HSE06 predicts that a missing In atom (v_In) in bixbyite indium sesquioxide (charge +2, spin 3/2, on the In site with 6 O at a mean 2.19 Å, about C2 symmetry, nucleus: In with 5 O at 2.10 to 2.19 Å, 4.57 Å from the atom with the most spin, mean of 2 alike) (remark: a lower, rearranged state exists; the state is in doubt; the ground state is unsure) has an indium-115 quadrupole coupling constant eQV_zz/h of 290 MHz, an EFG asymmetry (V_xx − V_yy)/V_zz of 0.22, a site spin magnetisation (Voronoi-cell integration) of -0.001 electrons, a site-projected net spin of s character (PAW sphere) of -0.001 electrons, a l = 1 component of the spin population in the atom's PAW sphere of -0.001 electrons and a d-orbital spin population in the atom's PAW sphere of 0.001 electrons.

HSE06 predicts that a missing Zn atom (v_Zn) in IGZO [P2/m] (Ga and Zn ordered in rows, charge -1, spin 1/2, about Cs symmetry, nucleus: In with 6 O at 2.13 to 2.21 Å, 2.2 Å from the atom with the most spin) (remark: this charge is never the stable one) has an indium-115 quadrupole coupling constant eQV_zz/h of 147 MHz, an EFG asymmetry (V_xx − V_yy)/V_zz of 0.31, a site spin magnetisation (Voronoi-cell integration) of -0.006 electrons, a site-projected net spin of s character (PAW sphere) of -0.005 electrons, a l = 1 component of the spin population in the atom's PAW sphere of -0.006 electrons and a d-orbital spin population in the atom's PAW sphere of 0.002 electrons.